Crystal; Space group; Case; Theory; Remark; Result
As_Rh in the outermost atomic layer of Rh(100); -; -; BEEF-vdW on rescaled rev-vdW-DF2 geometries; the same calculation in rev-vdW-DF2 missed its lab check on pure metals; "substitution energy (As taken from gaseous AsH3 minus 3/2 H2, Rh returned to solid Rh) -2.23 eV; segregation energy (from the like site 3.7 Å deep, negative if this site is favored) -1.47 eV"
CH3NH* decomposition to CH3* and NH* over the N-terminated (10-11) facet of epsilon-TaN; -; -; rev-vdW-DF2; not checked against measurements; reaction energy (each species adsorbed separately) -0.91 eV
amorphous InZnO_x (In/Zn = 1/5); -; "Zn atom (neighbours O at 1.90, 1.95 and 2.09 Å; nearest metal Zn at 2.66 Å; 1.29 Å from the defect) with the most spin in its sphere at an O vacancy (charge +1; the missing O was bonded to 1 In and 3 Zn; nearest metals Zn at 1.3 Å, Zn at 1.7 Å, Zn at 2.3 Å, In at 2.6 Å and Zn at 3.3 Å)"; HSE06 on r2SCAN geometries; "not checked against measurements; a learned potential made the glass; it may ionize in a larger cell; the isotropic part lacks core polarization; this form is never the stable one in HSE06"; "isotropic ⁶⁷Zn hyperfine coupling 276 MHz; principal ⁶⁷Zn hyperfine value (smallest in size) 265 MHz; principal ⁶⁷Zn hyperfine value (middle in size) 268 MHz; principal ⁶⁷Zn hyperfine value (largest in size) 295 MHz"
the gas-phase dissociative electron attachment e⁻ + SnCl2Br2 → SnClBr2 + Cl⁻; -; -; ωB97M-V//ωB97X-D3(BJ); not checked against measurements; thermochemical threshold energy at 0 K -0.08 eV
electron-impact cracking of BaCl2 gas to BaCl⁺ + Cl + 2e⁻; -; -; B2GP-PLYP-D3(BJ)//ωB97X-D3(BJ); not checked against measurements; thermochemical threshold energy at 0 K 9.86 eV
clean C54-TiSi2(001) slab; -; O atom (bonded to O, and to Ti of the surface) of intact adsorbed O2, areal coverage of 0.64 per square nanometer; r2SCAN ΔSCF on r2SCAN+rVV10 geometries; "its lab check passed, but had no case like this; the thin slab distorts; the surface is metastable, as it has a lower form; at best metastable, as a reacted form is lower"; core-level O 1s binding energy (from the Fermi level, calibrated to one measured line) 531.17 eV
I-covered Al(111) at a coverage of 7.3 I atoms/nm², starting from the clean surface; -; reaction I(g) → I(surface), periodic surface cell, 0.83 nm² in area; rev-vdW-DF2//r2SCAN+rVV10; "r2SCAN+rVV10 missed its lab check; a rebuilt layer, which a real surface needn't reach"; mean reaction energy (from zero up to this coverage) -2.43 eV
gaseous SiH(NsBu2); -; name: (di-sec-butylamido)hydridosilicon; PBE0-D3(BJ)//ωB97X-D3(BJ); not checked against measurements; "vertical ionization energy 7.92 eV; adiabatic ionization energy 7.30 eV"
diamond cubic Si; Fd-3m; Sc on Si's site, charge -1; r²SCAN; "such values missed their lab check; one k-point can split like atoms by about 0.3 eV; the frozen core may make Si's shifts 10 to 20% too large"; "initial-state Si 2p binding-energy shift from the perfect crystal (mean over 4 atoms 2.6 Å from the defect's centre) -1.21 eV; initial-state Si 2p binding-energy shift from the perfect crystal (mean over 12 atoms 3.9 Å from the defect's centre) -0.27 eV"
gas-phase reaction Al(C2H5)2Cp → AlH(C2H5)Cp + C2H4; -; -; ωB97M(2)//PBE0-D3(BJ); the same calculation in ωB97M-V missed its lab check on main-group barriers; activation enthalpy at 298 K (one step) 164.7 kJ/mol
pristine Cu(111); -; "reaction Ru(EtCp)2 → C14H17Ru* + H* (by C-H scission; Ru(EtCp)2 = bis(ethylcyclopentadienyl)ruthenium) at a full inhibitor layer of HCOOH (bound by HCOOH → CHO2* + ½ H2; 6.7 per nm²), less one molecule per cell,, lateral cell area 1.48 nm², under 10 Pa of gas"; transition-state theory on r2SCAN+rVV10; "not checked against measurements; an unconfirmed saddle; assumes that the H is carried off; with estimated vibrations"; "log10 of the net rate per site in s⁻¹, ignoring competing reactions (150 °C) -8.3; log10 of the net rate per site in s⁻¹, ignoring competing reactions (250 °C) -6.8; log10 of the net rate per site in s⁻¹, ignoring competing reactions (350 °C) -5.8"
Al(CH3)2ClF* + RuF4* -> Ru(CH3)F4* + Al(CH3)ClF* on Al-terminated RuAl (100); -; -; harmonic transition-state theory on r2SCAN+rVV10//rev-vdW-DF2; "the same calculation in rev-vdW-DF2 missed its lab check on barriers; the barrier may be too low, as DFT didn't follow the whole path"; "log10 of the forward rate constant in s⁻¹ (200 °C, per site at unit coverages) 2.0; log10 of the forward rate constant in s⁻¹ (300 °C, per site at unit coverages) 3.5; log10 of the forward rate constant in s⁻¹ (400 °C, per site at unit coverages) 4.6; log10 of the backward rate constant in s⁻¹ (300 °C, per site at unit coverages) 6.0"
gaseous Ga(tBu); -; name: (tert-butyl)gallium; ωB97M-V//ωB97X-D3(BJ); not checked against measurements; adiabatic ionization energy 6.79 eV
amorphous indium gallium zinc oxide with an atomic ratio of In:Ga:Zn = 2:1:1; -; "In atom (bonded to 6 O; 3.98 Å from the defect) at interstitial H (charge -1; as H on metal; nearest metals In at 1.9 Å, In at 1.9 Å, In at 2.9 Å, Zn at 3.3 Å and Ga at 3.4 Å)"; r²SCAN; "not checked against measurements; a learned potential made the glass; usually not the lowest form at this charge; without the cell's charged background, about 0.2 eV higher per unit of positive charge; with the core hole its sign may differ"; "initial-state In 1s binding-energy shift (relative to its element's mean in the defect-free film) -0.43 eV; initial-state In 1s binding-energy shift (relative to the same atom without the defect) 0.08 eV"
C–H activation step C5H6(a) → C5H5(a) + H(a) on molybdenum (111); -; -; harmonic transition-state theory on rev-vdW-DF2; this method missed its lab check on barriers; "log10 of the forward rate constant in s⁻¹ (200 °C) 10.0; log10 of the forward rate constant in s⁻¹ (300 °C) 10.6; log10 of the forward rate constant in s⁻¹ (400 °C) 11.0; log10 of the backward rate constant in s⁻¹ (300 °C, per site at unit coverages) 3.5; log10 of the reaction probability per collision from the gas (300 °C) 0.0"
oxidation of the Ge-Si bond in the SiGe cluster model Ge(SiH3)2(OH)-SiH3 by aqueous peracetic acid; -; 1 M etchant, +3 explicit H2O, multi-step oxidation; B3LYP-D4/C-PCM; "this method missed its lab check; the vibrations don't confirm a saddle; ωB97M-V's barriers for Ge and SiGe are far above those from measured etch rates"; Gibbs energy rise at 25 °C (between the two points that set ωB97M-V's barrier) 65.1 kJ/mol
the gas-phase dissociative electron attachment e⁻ + Si(O)H(OH) → SiO(OH) + H⁻; -; -; ωB97M-V//ωB97X-D3(BJ); not checked against measurements; thermochemical threshold energy at 0 K 2.99 eV
HCl on the Si-terminated tetragonal MoSi2(112) surface at an initial F coverage of 9.7 atoms/nm²; -; slab area 1.24 × 10⁻¹⁴ cm² per cell; r2SCAN+rVV10//rev-vdW-DF2; "the same calculation in rev-vdW-DF2 missed its lab check on clean surfaces; the surface itself rearranges; may include a further rebuilding of the surface"; "adsorption energy (negative if bound) -0.34 eV; change in adsorption energy from the clean surface (positive if weaker) -0.05 eV"
gaseous MoMe(CO)⁻; -; quintet, anion of: carbonyl(methyl)molybdenum; B2GP-PLYP-D3(BJ)//ωB97X-D3(BJ); a ground state's spin is unsure; electronic energy of the triplet relative to the quintet -0.07 eV
pristine TiN(100); -; "reaction [C5H7O2]* + Ru(tmm)(CO)3 → [C5H7O2]Ru(tmm)(CO)2* + CO (Ru(tmm)(CO)3 = tricarbonyl(trimethylenemethane)ruthenium) at a full inhibitor layer of acetylacetone (enol) (bound by Hacac → C5H7O2* + ½ H2; 3.4 per nm²), 1.78 nm² of surface per supercell"; r2SCAN+rVV10; "not checked against measurements; from a constrained structure, not a true saddle; its electronic state is in doubt"; activation barrier (from the adsorbed state) 5.15 eV
hydroxylated monoclinic ZrO2(-111) with 4.5 bridging OH nm⁻²; -; full inhibitor layer of acetic acid (bound by AcOH + OH* → C2H3O2* + H2O), 1.33 nm² supercell, coverage of 4.5 molecules/nm²; ωB97M-V//r2SCAN+rVV10; r2SCAN+rVV10 missed its lab check on layers' densities and losses; "mean reaction energy per molecule -0.89 eV; reaction energy of putting back the most weakly held molecule -0.36 eV"
BeO (wurtzite); -; fully relaxed cell; HSE06; this method missed its lab check; calculated band gap 9.65 eV
4H-SiC; -; iron interstitial defect (Fe_i), 4H polytype, -2 charge state, free-carrier scattering neglected, directionally averaged; r2SCAN + T-matrix and Boltzmann transport; "this method missed its lab check on dopants that give free carriers; the defect's scattering is probably a little low"; "threshold defect concentration (lowering the lattice thermal conductivity at 300 K by 10%) 4.5e+18 cm⁻³; threshold defect concentration (lowering the lattice thermal conductivity at 300 K by 50%) 7.5e+19 cm⁻³"
zinc-blende InP; F-43m; interstitial Ag, in the growth that favours it most, with chemical potentials relative to the elements of 0 eV for Ag; r2SCAN+rVV10 with HSE06 band edges + a hydrogenic model with r2SCAN's band mass; "a lower state may be missing; not checked against measurements"; formation energy with Fermi level at valence band top (charge 0) 1.98 eV
tetragonal Si2 W1; I4/mmm; vacancy-assisted copper migration, occupying the Si lattice site, associated with a missing Si atom; r²SCAN; "this method missed its lab check; may not be converged with the cell's size"; activation energy of diffusion at a fixed vacancy concentration 1.21 eV
the aqueous reaction HF + Ga(OH)2(NHGa(OH)2(H2O))(H2O) → Ga(OH)2(NH2)(H2O) + GaF(OH)2(H2O); -; undissociated molecules at 1 mol/L in pure water, no explicit solvent; LC-ωPBE-D3(BJ)/SMD//B3LYP-D4; "checked against only a few measurements; the continuum hydrates HF too weakly"; Gibbs energy of reaction at 25 °C -52.5 kJ/mol
H2O2 adsorbate on NH2/NH-terminated β-Si3N4(0001) (6.0 NH2 nm⁻², 6.0 NH nm⁻²); -; molecular adsorbate, areal density 0.67 nm⁻²; r2SCAN+rVV10; -; "shortest hydrogen bond (O-H···N, from the adsorbate's H to the acceptor) 1.73 Å; largest change in O-H bond length on adsorption 0.035 Å; largest change in O-O bond length on adsorption 0.006 Å"
Y3Cu4Si4; Immm; r2SCAN structure, axes a < b < c; PBEsol + Boltzmann transport with a constant mean free path; not checked against measurements; "transverse orbital magnetoresistance Δρ/ρ (averaged over three axes, with field times mean free path at 100 T nm) 1.4 %; transverse orbital magnetoresistance Δρ/ρ (averaged over three axes, with field times mean free path at 1000 T nm) 37 %; longitudinal orbital magnetoresistance Δρ/ρ (averaged over three axes, with field times mean free path at 100 T nm) 0.49 %; longitudinal orbital magnetoresistance Δρ/ρ (averaged over three axes, with field times mean free path at 1000 T nm) 8.8 %"
loss of one F atom from adsorbed SiCl2F2 to the surface, forming SiCl2F* and F*, on Si-terminated NbSi2(10-12); -; -; rev-vdW-DF2; this method missed its lab check; "activation barrier from the adsorbed reactant 0.88 eV; energy of the transition state relative to the gas-phase reactant 0.56 eV"
amorphous SiO2 surface bearing 4.1 OH groups per nm²; -; "tricarbonyl(2,3-dimethylbutadiene)ruthenium adsorbed on a full inhibitor layer of trimethoxy(propyl)silane (bound by Si(nPr)(OMe)3 + H* → SiC5H13O2* + CH4O; 2.8 per nm²), lateral cell area 1.45 nm², under 10 Pa of gas"; transition-state theory on rev-vdW-DF2//r2SCAN+rVV10; "not checked against measurements; one patch of a glass that a learned potential made; the slab has a lower form; with estimated vibrations"; log10 of the equilibrium fractional coverage by the intact molecule, ignoring reactions (250 °C) -10.1
the reaction CH3C(O)2CHC(CH)O* → CH3C(O)2CC(CH)O* + H* on Ru(10-15); -; -; harmonic transition-state theory on r2SCAN+rVV10//rev-vdW-DF2; the same calculation in rev-vdW-DF2 missed its lab check on barriers; "log10 of the forward rate constant in s⁻¹ (200 °C) 9.0; log10 of the forward rate constant in s⁻¹ (300 °C) 9.8; log10 of the forward rate constant in s⁻¹ (400 °C) 10.3; log10 of the backward rate constant in s⁻¹ (300 °C, per site at unit coverages) 5.3"
Re (hcp) bicrystal with a (11-27) symmetric tilt boundary, rotation axis [1-100]; -; -; RPBE; "not checked against measurements; may depend on the cell's size"; work of separation 4.70 J/m²